## Sr2Cu6P5 [I4/mmm], (101) surface, 8.1 Å film
PET-OMAD-S (machine-learned potential) results
surface energy: 0.9 J m⁻²

## BiBr₃ [#162], substitutional tellurium impurity at the bromine site, 5.56% Te substitution
r²SCAN+rVV10 results
total spin moment per cell: 1 μB
largest single-site spin moment (m_max): 0.468 μB

## Sr₂MgB₂S₆ [#12], substitutional phosphorus impurity at the sulfur site (3-fold site), 1 out of 18
r²SCAN+D3(BJ)-ATM results
remark: doubtful: it includes the strain energy of another functional's geometry
ΔE_sub: 2.6 eV

## ordered Sc₀.₅Al₀.₅Hf₁.₅Zr₀.₅N [#156]
DFT-PBEsol results
density ρ: 9.136 g/cm3
average nearest-neighbor distance: 2.441 angstrom
a: 3.204 angstrom
lattice parameter c: 14.85 angstrom
average distance d_avg from Hf to the 3 nearest atoms: 2.232 angstrom
average distance d_avg from Zr to the 3 nearest atoms: 2.261 angstrom

## Na₃Ba₂SrP₃ [#38]
DFT-PBEsol results
density ρ: 3.643 g/cm3
average nearest-neighbor distance: 3.038 angstrom
a: 4.567 angstrom
b-axis length: 13.39 angstrom
lattice parameter c: 7.814 angstrom
average distance d_avg from Sr to the 11 nearest atoms: 3.402 angstrom

## LaYCo₄Au₄As₄ [#6]
DFT-PBEsol results
density ρ: 10.99 g/cm3
average nearest-neighbor distance: 2.496 angstrom
a: 7.498 angstrom
b-axis length: 3.755 angstrom
lattice parameter c: 8.371 angstrom
lattice angle β of the conventional cell: 96.02 deg

## rock-salt LaP [Fm-3m], (001) surface, 12.0 Å film
DFT-PBE results
calculated bandgap: 0.0 eV

## marcasite-type RuP₂, neutral phosphorus interstitial, 24-site supercell, μ_Ru at the Ru-rich limit
MACE-MPA-0 (machine-learned potential) results
ΔEf: 3.9 eV

## ordered Mg₀.₅Zn₀.₅O [#156], (112̄0) facet, thickness t = 9.9 Å
DFT-PBE results
average nearest-neighbor distance: 1.950 angstrom
separation of the film's two opposite outermost atomic planes: 8.320 angstrom
smallest interatomic separation: 1.888 angstrom

## InTeI [#14], sheet, layer count 2
r²SCAN+D3(BJ) results
energy of cleavage: 0.2 J m⁻²

## ordered Hf₀.₇₅Zr₀.₂₅N [#44]
DFT (LDA) results
electronic density of states near the Fermi level (within about 0.2 eV): 0.242 states/eV per atom

## HfTiNb2O8 [Cm]
DFT-PBEsol results
average distance d_avg from Nb to the 5 nearest atoms: 2.002 angstrom